DFT results

Calculations on the (010) surface of RuCo4Ni (Amm2) (7.5 Å film) with LDA yield a total magnetic moment per atom of 1.16 μ_B/atom. Calculations on Mg₅MnPt₆ (Immm) with PBEsol yield a total magnetic moment per atom of 0.36 μ_B/atom. Experimentally, Co3B (Pnma) has a saturation moment per atom of 0.833 μB (Fe3C type). Calculations on tricobalt boride (Pnma) with HSE06 yield a total magnetic moment per atom of 1.24 μ_B/atom. With PBEsol, we obtain for La₂Fe₃CoAs₂N₂ (Cm) a total magnetic moment per atom of 0.00 μ_B/atom. Calculations on a thin film exposing the (110) face of MoMnAs (roughly 8 angstroms thick, using the ordered phase's crystallographic axes) with EV93 yield a total magnetic moment per atom of 0.23 μ_B/atom. Calculations on CoNi₂Zn (100) (I4/mmm) (5.3 Å thick film) with HSE06 (remark: doubtful: the cells may be in different spin or electronic states, so their differences needn't come from the stated change) yield a total magnetic moment per atom of 0.89 μ_B/atom. Calculations on Co₄PtNi₂ (112̄0) (R3m) (5.1 Å thick film) with EV93 yield a total magnetic moment per atom of 1.28 μ_B/atom. With MS0, we obtain for half-Heusler GdPdBi (110) (4.7 Å thick film) a total magnetic moment per atom of 2.34 μ_B/atom.